Computed values

the gas-phase reaction Al(iBu)3 → AlH(iBu)2 + Me2C=CH2 was studied in ωB97M-V//PBE0-D3(BJ) (remark: not checked against measurements), where its reaction enthalpy ΔHr at T = 298 K equals 107.8 kJ/mol, its reaction free energy at 298 K and 1 bar equals 53 kJ/mol, its reaction free energy at 500 K and 1 bar equals 13 kJ/mol and its reaction free energy at 700 K and 1 bar equals -27 kJ/mol.

the reaction PtCl2(CO)2(g) + SiH2Cl2(g) → Pt(SiHCl2)Cl(CO)2(g) + HCl(g) was studied in CCSD(T)//ωB97X-D3(BJ) (remark: not checked against measurements), where its enthalpy change of the reaction at 298 K equals -34.5 kJ/mol.